Computed values

Compound & Space group & Theory & Remark & Result \\
\hline
In$_5$As$_3$S$_2$O & Pmm2 & SevenNet-l3i5 (machine-learned potential) & doubtful: the cell and its end members may not have kept one structure & mixing energy relative to In$_5$As$_3$S$_3$ and In$_5$As$_3$O$_3$ in the Pmm2 structure 2.542 meV per atom \\
SnSiGe$_2$ & P3m1 & PET-OMat-S (machine-learned potential) & - & enthalpy of formation 0.09 eV atom⁻¹ \\
NaSbO2 & C2/c & GGA-PBEsol & - & B$_0$ 41 GPa \\
Ta3Ga2B2 & Immm & PET-OMAD-S (machine-learned potential) & doubtful: the cell and its end members may not have kept one structure & mixing energy relative to Ta$_3$B$_4$ and Ta$_3$Ga$_4$ in the Immm structure 202.1 meV per atom \\